1T-SnSe2 (P-3m1), neutral Se vacancy; r2SCAN+rVV10 with the RPA's correction; RPA-corrected selenium vacancy formation energy: 1.97 eV